Calculated properties

Ag3Cu9Sn4 (Pm)
functional: SevenNet-l3i5 (machine-learned potential)
formation energy per atom: 0.03 eV atom⁻¹